Computed values

* W(110) with 5.3×10¹⁴ Cl/cm² on its terrace, etch step *WCl5 + *Cl → WCl6(g) (the W is an adatom, and takes Cl from the terrace), in-plane supercell area: 1.13 nm2: RPBE//r2SCAN+rVV10 (remark: not checked against measurements) ΔEr for forming the separated products 2.65 eV, surface reaction energy before product desorption 2.04 eV, E_des(product) 0.61 eV, reaction energy with the product kept adsorbed in its lowest-energy geometry found 1.19 eV, E_des of the product from its lowest-energy adsorbed state found 1.45 eV
* amorphous In-Zn-O with In:Zn = 1:1, Zn atom (bonded to 4 O at 1.96 to 2.27 Å), melt-quench model no. 3, without defects: DFT-r2SCAN (remark: such values missed their lab check; a learned potential made the glass; the sign means little, as η is near 1) ⁶⁷Zn NQCC (C_Q) 20.8 MHz, electric field gradient asymmetry parameter 0.99
* Ge(100)-(2×1):SH,H with one SH and one H per dimer and the SH groups aligned along one side of the row, reaction S-H* + MoO2Cl2 → S-MoO2Cl* + HCl (first ligand exchange), 1.28 nm² simulation cell: HSE06-D3(BJ)//r2SCAN+rVV10 with a ωB97M-V cluster correction (remark: not checked against measurements) adsorption energy before reaction, E(adsorbed) − E(separated) -0.76 eV, net reaction energy including product desorption, from separated reactants to separated products -0.21 eV, ΔE_rxn from the separated reactants to the adsorbed products, prior to desorption -0.31 eV, energy required to desorb the gaseous product 0.10 eV
* MoOCl4 on the bare ruthenium (0001) surface, coverage 0.99 per nm², reacted: split into MoOCl (on Ru) and 3 × Cl (on Ru), 3 Mo-Cl bonds opened: vdW-DF2 (remark: the same calculation in r2SCAN+rVV10 missed its lab check) reactive adsorption energy relative to the gas-phase molecule (negative = exothermic) -4.30 eV
* wurtzite BeO (P63mc), C migration by the interstitial mechanism, path: the lowest for long-range travel, charge -2: DFT-PBEsol (remark: a rival form or path lies close; not checked against measurements) minimum eigenvalue of ΔPij = Pij(saddle) − ⟨Pij(ground state)⟩, averaged over orientations, P being the elastic dipole tensor (positive for expansion) -9.9 eV, middle eigenvalue of ΔP = P_saddle − ⟨P_ground state⟩, with ⟨ ⟩ the average over orientations (positive for lattice expansion) 1.1 eV, ΔP_max, largest principal elastic dipole of the transition state after subtracting the orientation-averaged ground-state dipole (positive for dilatation of the crystal) 12.2 eV
* Mg at the Cu Σ3 (111)[1-10] symmetric tilt GB (fcc), solute concentration at the boundary of 1 atom/0.66 nm²: RPBE (remark: the same calculation in r2SCAN missed its lab check) ΔE_seg for the most stable segregation site, bulk Cu substitutional reference (negative = attractive) 0.00 eV
* *CH3O → *HCHO + *H on Al3Ta(110) (Al-terminated): rev-vdW-DF2 dTS(C-H), breaking bond 1.49 Å, TS imaginary mode frequency with a frozen slab (absolute value) 846 cm^-1, transition-state net Bader charge of the adsorbate -1.68 e, ΔZPE‡ (forward) -0.17 eV
* Zn-doped monoclinic ZrO2 (P21/c) with Zn on 6.25% of cation sites and charge-compensating vacancies on 3.12% of O sites, fully relaxed, single Zr30Zn2O62 SQS: r2SCAN+rVV10 ECN of Zn 5.2, average bond length of Zn 2.076 Å, ECN of Zr 6.6, average bond length of Zr 2.135 Å, ECN of O 3.4, average bond length of O 2.133 Å
* bare RuAl(110), C atom (in C14H17Ru; bonded to H, 2 C and Ru; one of 4 alike) of reacted Ru(EtCp)2 (split into C14H17Ru (on Al and Ru) and H (on Ru)), coverage 1.00 per nm²: r2SCAN+rVV10 (remark: other products may be lower) C-H bond distance 1.08 Å, shortest C–C bond length 1.44 Å, longest C–C bond 1.47 Å, C-Ru bond distance 2.27 Å, vertical offset Δz from the highest non-H atom of the pre-adsorption surface 3.2 Å
* amorphous In-Ga-Zn-O (In:Ga:Zn = 1:1:2), O atom (bonded to 2 Ga and 1 Zn; 2.65 Å from the defect) at interstitial H (charge +1; as a hydroxyl; nearest metals Ga at 2.4 Å, Zn at 2.6 Å, Zn at 2.8 Å, Ga at 2.8 Å and In at 3.0 Å): DFT-r2SCAN (remark: such values missed their lab check; a learned potential made the glass) NQCC C_Q for ¹⁷O 5.72 MHz, electric field gradient asymmetry parameter 0.45
* lone Co adatom on stepped Rh(111) at the B step (triangular microfacet): transition-state theory on PBEsol (remark: the same calculation in r2SCAN+rVV10 missed its lab check on barriers) terrace site-to-site jump frequency per path at 25 °C 3.7e+08 s⁻¹, terrace site-to-site jump frequency per path at 100 °C 2.2e+09 s⁻¹, terrace site-to-site jump frequency per path at 250 °C 1.8e+10 s⁻¹, terrace site-to-site jump frequency per path at 400 °C 5.6e+10 s⁻¹
* α-quartz SiO2 (P3221), B on Si's site next to Mg on Si's site, charge -2, spin 1/2, about C1 symmetry, nucleus: Mg with 4 O at 1.87 to 2.00 Å, part of the defect, 2.0 Å from the atom with the most spin: DD-PBE0 on HSE06 geometries (remark: the isotropic part lacks core polarization) A_iso(²⁵Mg) 2.97 MHz, ²⁵Mg axial hyperfine parameter b (A∥ = a + 2b) -0.25 MHz
* zincblende indium(III) phosphide, vacant In site (Va_In), charge -2, spin 1/2, about C3v symmetry, nucleus: P with 3 In at 2.51 to 2.53 Å, 4.0 Å from the atom with the most spin, mean of 3 alike: DD-PBE0 on HSE06 geometries (remark: the isotropic part lacks core polarization) isotropic ³¹P hyperfine coupling constant 40.6 MHz, b(³¹P) (A∥ = a + 2b) 6.72 MHz
* aqueous hydrolysis of the silicon–nitrogen bond by H2O in silicon nitride modeled as the Si(NH2)2F-NHSiH3 cluster, neat H₂O, 6 added explicit H₂O, associative route other than the lowest-lying one located: PBE0-D3(BJ)/SMD//B3LYP-D4 (remark: this method missed its lab check; ωB97M-V's Si-N barriers are far below those from measured etch rates) effective activation Gibbs energy at 25 °C (maximum rise above the lowest preceding minimum, reactants included) 52.5 kJ mol⁻¹
* (0001) Al0.25Ga0.75N capped with Al2O3, O vacancy (charge +2; 4.8 Å into the amorphous Al2O3 from the interface at the Ga face (0001) of Al0.25Ga0.75N; nearest its centre are Al at 2.1 Å, O at 2.5 Å and O at 2.7 Å) in a stack: PBEsol on HSE06 geometries (remark: atoms' shifts narrowly missed their lab check; one small model of the interface; the glass has partly ordered; includes a wider rearrangement of the stack) defect-induced Al 2p BE shift in the initial-state approximation (one atom, 3.3 Å from the defect center) 0.40 eV, defect-induced Al 2p BE shift in the initial-state approximation (one atom, 3.4 Å from the defect center) 0.54 eV, defect-induced O 1s BE shift in the initial-state approximation (one atom, 3.5 Å from the defect center) 0.48 eV, defect-induced O 1s BE shift in the initial-state approximation (one atom, 3.6 Å from the defect center) 0.46 eV, defect-induced O 1s BE shift in the initial-state approximation (one atom, 3.7 Å from the defect center) -0.56 eV, defect-induced Al 2p BE shift in the initial-state approximation (one atom, 3.7 Å from the defect center) 0.88 eV
* SrTiO3 (perovskite, 4 f.u. cell, 1 Hf in place of Ti), (111) film clamped to the lattice of SrRuO3, space group P1, pseudocubic axes a ≤ b ≤ c: DFT-PBEsol (remark: not checked against measurements; for one orientation of the dopants) cell length a 3.907 Å, b-axis lattice constant 3.917 Å, lattice constant c 3.948 Å, V per formula unit 60.40 Å³, avg. ∠M–X–M (X = anion linking MX₆ octahedra) 166.0 deg, maximum lattice angle deviation from 90° 0.9 deg